crystal; symmetry; case; method; remark; result
0/−1 couple of [WOF4(H2O)] in water; -; -; LC-ωPBE-D3(BJ)/SMD//B3LYP-D4 with no outer waters and a literature proton hydration energy; "the same calculation in ωB97M-V/SMD missed its lab check; the method's mean absolute error on like measurements is 0.44 V"; standard redox potential (vs. SHE) 0.04 V
Al/Ru-terminated RuAl(110) with one Ru atom 4.2 Å below the surface replaced by Mo; -; -; rev-vdW-DF2; this method missed its lab check on pure metals; E_sub (Mo replacing Ru, solid Mo and Ru as references) 1.09 eV
gas-phase abstraction Co(EtCp)2 + OH → Co(cyclo[C(CHCH3)CHCHCHCH])(EtCp) + H2O; -; -; ωB97X-D3(BJ); -; "entropy change of the reaction at 298 K and 1 bar 21.2 J/(mol K); ΔZPE of reaction -0.2 kJ/mol"
amorphous Ga-Zn oxide (Ga:Zn = 1:1); -; "O atom (bonded to 1 Ga and 3 Zn; 3.17 Å from the defect) at an O vacancy holding two H (charge 0; as two H on metals; the missing O was bonded to 1 Ga and 2 Zn; nearest metals Ga at 1.8 Å, Zn at 2.0 Å, Zn at 2.1 Å, Zn at 2.8 Å and Zn at 3.7 Å)"; r2SCAN; "such values missed their lab check; a learned potential made the glass"; "¹⁷O QCC (C_Q) -2.69 MHz; EFG asymmetry parameter η 0.70"
O on N's site with added H near the interface of pseudomorphic Al0.25Ga0.75N on GaN(0001); -; 4.2 Å from the Al0.25Ga0.75N/Ga-face GaN(0001) interface (interface 1), on the GaN side; HISS; "one site in one model; shallow levels aren't counted; the passivant doesn't stay bonded at the defect"; "lowest-energy charge state with the Fermi level at the GaN valence band edge 2 e; equilibrium charge state with E_F at the conduction band edge of GaN 0.00 e"
hydrogen interstitial (H_i) in the vicinity of the Si(001)–SiO2 interface (structural model 2); -; E_F at the VBM of Si, vs. H2 molecules, 0.1 Å into the Si from interface 1, bonded to 2 Si (charge +1) and 1 Si (charge -1); r2SCAN; "one site in one model; its depth differs with its charge; not checked against measurements"; ΔE_f, charge state +1 0.64 eV
h-boron nitride; P63/mmc; substitutional C impurity at the N site (C_N), overall spin moment 1 μB when the defect charge is 0, 0 μB when it is -1; DD-r2SCAN + one-dimensional multiphonon theory with HSE06 coupling; "other routes probably dominate; such values missed their lab check badly, and real capture can be far faster"; σ_p (direct multiphonon, 300 K, q = -1) 5.5e-23 cm²
an O vacancy near the interface of monoclinic HfO2(001) on amorphous SiO2; -; 6.2 Å into the amorphous SiO2 from interface 1; HISS; "one site in one model; shallow levels aren't counted; includes a wider rearrangement of the stack"; stable charge state with the Fermi level at the VBM of monoclinic HfO2 2 e